At the r2SCAN+D3(BJ)-ATM level, NiAs-type MgTe (+4.5% shear strain between [1-100] and [11-20]) shows a lowest optical-branch frequency at the BZ center (negative for an imaginary mode) of 94.37 cm-1, a one-third of the trace of the high-frequency dielectric tensor of 7.602 and a polarization-averaged long-wavelength refractive index of 2.757.
At the PET-OMat-S (machine-learned potential) level, K2NiF4-type Ca2SiO4 in I4/mmm, tetragonal (+2% biaxial strain in the (100) plane, other dimensions held) shows a lowest optical-branch frequency at the BZ center (negative for an imaginary mode) of 175.3 cm-1.
At the GGA-PBEsol level, La2Pd2GeAs in P-6m2 shows a lowest optical-branch frequency at the BZ center (negative for an imaginary mode) of 18.49 cm-1.
At the MACE-MPA-0 (machine-learned potential) level, Y2HfN3 in I4/mmm, tetragonal shows a lowest optical-branch frequency at the BZ center (negative for an imaginary mode) of 121.7 cm-1.
At the GGA-PBEsol level, Na2Li2TiO4 in C2/m shows a lowest optical-branch frequency at the BZ center (negative for an imaginary mode) of -127.6 cm-1, a one-third of the trace of the high-frequency dielectric tensor of 3.746 and a polarization-averaged long-wavelength refractive index of 1.935.
According to r²SCAN, In2Al5As5P2 in R3m, rhombohedral has a lowest optical-branch frequency at the BZ center (negative for an imaginary mode) of 32.96 cm-1, an average κL at room temperature of 25.10 W/mK, a κL perpendicular to c at room temperature of 31.02 W/mK, a c-axis phonon thermal conductivity κph at room temperature of 13.26 W/mK and an average κL at room temperature (isotopically pure) of 25.13 W/mK.
According to GGA-PBEsol, Ba6ZrTe3Se5 in Fmm2, orthorhombic has a lowest optical-branch frequency at the BZ center (negative for an imaginary mode) of 37.24 cm-1, a one-third of the trace of the high-frequency dielectric tensor of 6.070 and a polarization-averaged long-wavelength refractive index of 2.464.
According to GGA-PBEsol, Al2PAsO8 in Cmmm, orthorhombic has a lowest optical-branch frequency at the BZ center (negative for an imaginary mode) of 176.7 cm-1.
In the lab, unstrained ZnWO4 (P2/c) shows a refractive index of 2.19 (single crystal, at 633 nm). At the GGA-PBEsol level, ZnWO4 in P2/c (+2.4% uniaxial strain along [001], other dimensions held) shows a lowest optical-branch frequency at the BZ center (negative for an imaginary mode) of 80.63 cm-1, a one-third of the trace of the high-frequency dielectric tensor of 5.415 and a polarization-averaged long-wavelength refractive index of 2.327.
At the HISS level, KCO3 in R-3c, rhombohedral shows a lowest optical-branch frequency at the BZ center (negative for an imaginary mode) of 65.05 cm-1.
At the MACE-MPA-0 (machine-learned potential) level, BaCa2MgO in P4/mmm, tetragonal (on the lattice of BaSr2MgO) shows a lowest optical-branch frequency at the BZ center (negative for an imaginary mode) of -147.2 cm-1.
Experimentally, unstrained CaSiO3 (α, pseudowollastonite, C2/c) has a refractive index of 1.615. According to GGA-PBEsol, two-layer pseudowollastonite (CaSiO3) (+1% biaxial strain in the (001) plane) has a lowest optical-branch frequency at the BZ center (negative for an imaginary mode) of 55.07 cm-1, a one-third of the trace of the high-frequency dielectric tensor of 2.896 and a polarization-averaged long-wavelength refractive index of 1.702.
According to GGA-PBEsol, PtNi2Pb in I-4m2, tetragonal has a lowest optical-branch frequency at the BZ center (negative for an imaginary mode) of 120.9 cm-1.
At the HSE06 level, Pt5Zn in Cmmm, orthorhombic shows a lowest optical-branch frequency at the BZ center (negative for an imaginary mode) of 92.23 cm-1.
According to MACE-MPA-0+D3(BJ) (machine-learned potential), Ba2GaNbO6 in Fm-3m, cubic has a lowest optical-branch frequency at the BZ center (negative for an imaginary mode) of 127.0 cm-1.
At the GGA-PBEsol level, In7PAs6 in R3m (at 8 GPa) shows a lowest optical-branch frequency at the BZ center (negative for an imaginary mode) of 22.10 cm-1.